When La$_2$NiIr$_4$Si$_3$ (P$\bar{4}$m2, no. 115) is calculated with DFT-r2SCAN, the density of states at the Fermi level with spin-orbit coupling is 0.54 per eV per atom and the cohesive energy per atom with spin-orbit coupling (SOC) is 6.12 eV atom⁻¹.
We ran r²SCAN+rVV10 on BaSr2MnSe4 (Cmcm) and found that its occupation n_5p per Ba atom is 6.0, its occupied Ba 5p band center relative to the valence band maximum is -12.74 eV, its occupation n_3d per Mn atom is 5.4, its occupied Mn 3d band center relative to the valence band maximum is -2.57 eV, its occupation n_4p per Se atom is 5.4 and its occupied Se 4p band center relative to the valence band maximum is -1.61 eV.